Calculated properties

* bare W(110) surface, HfCl4 adsorbed on a full inhibitor layer of butyltrihydroxysilane (bound by Si(nBu)(OH)3 → SiC4H11O3* + ½ H2; 5.4 per nm²), in-plane cell area 1.48 nm²: transition-state theory on optB88-vdW//r2SCAN+rVV10 (remark: not checked against measurements; with estimated vibrations) log10 of the rate constant of molecular desorption in s⁻¹ (150 °C) 11.4, log10 of the rate constant of molecular desorption in s⁻¹ (250 °C) 12.4, log10 of the rate constant of molecular desorption in s⁻¹ (350 °C) 13.0
* Sc2RuSi2 in C2/m, r2SCAN structure, axes b < c < a: DFT (r2SCAN) product ρλ of resistivity and mean free path (constant mean free path, from the conductivity's mean over directions) 29.3 ×10⁻¹⁶ Ω m²
* CCHC adsorbed on Rh(111) precovered with 2.0 CN per nm², 1.01 nm² cell: optB88-vdW//rev-vdW-DF2 (remark: the same calculation in rev-vdW-DF2 missed its lab check on clean surfaces) formation energy (against CH4(g) and H2(g)) 4.07 eV, change in adsorption energy from the clean surface (positive if weaker) 0.06 eV
* amorphous Si3N4 with areal densities of 4.3 × 10¹⁴ NH2/cm² and 4.3 × 10¹⁴ NH/cm², C atom (in C6H10; bonded to 2 C, and to Si of the surface) of reacted 3-hexyne (inserted into a surface Si-N bond), surface coverage 0.86 nm⁻²: PBEsol ΔSCF on r2SCAN+rVV10 geometries (remark: not checked against measurements; one small patch, and a learned potential made the glass; the surface is metastable, as it has a lower form; other products may be lower) core-level C 1s binding-energy shift (relative to C bonded to 2 C in gaseous hexyne) -2.77 eV
* dissociation of WSF2 into WSF and F in the gas phase: CCSD(T)//ωB97X-D3(BJ) (remark: not checked against measurements) bond dissociation energy at 0 K 6.06 eV
* clean Si0.5Ge0.5(001)-(2×1) at the in-plane lattice constant of Si (−2.0% strain), reaction AsH3(g) → AsH2* + H* (dissociative adsorption; AsH2 goes to the Ge atom and H to the Si atom) at the two atoms of one dimer (bare Si and bare Ge), in-plane supercell area 2.36 nm²: HSE06-D3(BJ)//r2SCAN+rVV10 (remark: r2SCAN+rVV10 missed its lab check on barriers; a higher saddle may lie on the way; one random arrangement of the alloy) transition-state energy (relative to the separated reactants) 0.01 eV, reverse barrier 2.28 eV
* C interstitial at SiO2/4H-SiC interfaces on the two polar faces, Si face ((0001)) of 4H-SiC under SiO2, 0.5 Å into the 4H-SiC from interface 1, q = +2: bonded to 2 C + 1 Si, q = -2: bonded to 1 C + 3 Si: hybrid DFT (HSE06) (remark: one site in one model; this method missed its lab check; includes rebonding) vertical level above valence band of 4H-SiC (charge +1 to 0) 2.80 eV, relaxation energy after the vertical transition (charge +1 to 0) 1.49 eV, vertical level above valence band of 4H-SiC (charge 0 to +1) 0.65 eV, relaxation energy after the vertical transition (charge 0 to +1) 0.66 eV, mass-weighted displacement ΔQ between the charge states (+1/0) 9.9 amu^½ Å
* amorphous Al2O3 surface with an OH density of 7.2 nm⁻², reaction O-[C3H9Si]* + MoO2Cl2 → O-MoOCl2(O[C3H9Si])* at a full inhibitor layer of (dimethylamino)trimethylsilane (bound by SiMe3(NMe2) + H* → SiC3H9* + C2H7N; 2.7 per nm²), less one molecule per cell,, in-plane cell area 1.11 nm², pressure of the gas 10 Pa: transition-state theory on rev-vdW-DF2//r2SCAN+rVV10 (remark: not checked against measurements; from a constrained structure, not a true saddle; one patch of a glass that a learned potential made; the product can fall back, so it assumes a further step that takes 1 s; the slab has a lower form; with estimated vibrations) log10 of the net rate per site in s⁻¹, ignoring competing reactions (250 °C) -4.0, log10 of the net rate per site in s⁻¹, ignoring competing reactions (400 °C) -5.0, log10 of the net rate per site in s⁻¹, ignoring competing reactions (550 °C) -6.5